Simulation summary

We ran DFT-r2SCAN on WNi6Sb [P21/m, monoclinic] and found that its bulk modulus is 214 GPa. When LuHfTaN4 [P21/c, monoclinic] is calculated with DFT-r2SCAN, the bulk modulus is 183 GPa. We ran DFT-r2SCAN on Co5Si3 [P63/mcm, hexagonal] and found that its bulk modulus is 197 GPa. We ran DFT-r2SCAN on KBC7 [Pmmm] and found that its bulk modulus is 105 GPa. We ran DFT-r2SCAN on Ac3GeS2 [C2/c, monoclinic] and found that its bulk modulus is 65 GPa. Experimentally, SnS2 (P-3m1) has a bulk modulus of 29 GPa (berndtite, single crystal, isothermal, linear P-V fit to 5 GPa, static compression). When 2H-SnS2 [P-3m1] is calculated with r2SCAN+D4, the bulk modulus is 34 GPa. We ran r2SCAN+rVV10 on Zn3SbTe2 [Imm2, orthorhombic] and found that its bulk modulus is 51 GPa. We ran DFT-PBEsol on CaPd5Te2 [I4/mmm] and found that its bulk modulus is 61 GPa. When NaCaZrNbO6 [P21, monoclinic] is calculated with DFT-r2SCAN, the bulk modulus is 141 GPa. When GaAsO4 [P-421m, tetragonal] is calculated with DFT-r2SCAN, the bulk modulus is 224 GPa. We ran DFT-r2SCAN on FePd6 [C2/m, monoclinic] and found that its bulk modulus is 185 GPa. We ran r2SCAN+rVV10 on AlBPN [R3m, rhombohedral] and found that its bulk modulus is 178 GPa. When Fe5ZnB2 [I4/mcm] is calculated with DFT-r2SCAN, the bulk modulus is 185 GPa. We ran r2SCAN+U on Ni9Rh2O12 [C2/m] and found that its bulk modulus is 198 GPa. When La3GaHf5Se3S10 [C2/m, monoclinic] is calculated with DFT-r2SCAN, the bulk modulus is 48 GPa. When Pt2Nb4N3 [P-3m1, trigonal] is calculated with DFT-r2SCAN, the bulk modulus is 276 GPa. When V2Ru [I4/mmm, tetragonal] is calculated with DFT-r2SCAN, the bulk modulus is 253 GPa. When WPt7 [Fm-3m, cubic] is calculated with DFT-r2SCAN, the bulk modulus is 286 GPa. We ran DFT-r2SCAN on NH4MgF3 [I4/mcm, tetragonal] and found that its bulk modulus is 75 GPa. When half-Heusler ZrNiSb is calculated with DFT-r2SCAN, the bulk modulus is 133 GPa. We ran DFT-r2SCAN on Sr3Zr2O7 [I4/mmm] and found that its bulk modulus is 140 GPa. When Ag2O3 [Fdd2] is calculated with DFT-r2SCAN, the bulk modulus is 95 GPa. We ran DFT-r2SCAN on CuAlSn2P4 [I-4, tetragonal] and found that its bulk modulus is 80 GPa. We ran DFT-r2SCAN on HfZr2V2MnGe3 [Pmmn] and found that its bulk modulus is 132 GPa.